First-principles data

We ran r²SCAN on an O atom (bonded to 1 In and 3 Zn; 3.04 Å from the defect) at an O vacancy (charge +2; the missing O was bonded to 1 Ga and 2 Zn; nearest metals Ga at 2.5 Å, Zn at 2.8 Å, Zn at 2.9 Å, In at 3.0 Å and Ga at 3.7 Å) in a-InGaZnO4 at a low density of 4.75 g/cm³ (remark: such values missed their lab check; a learned potential made the glass) and found that its C_Q(¹⁷O) is -2.61 MHz and its asymmetry parameter of the nuclear quadrupole interaction is 0.50.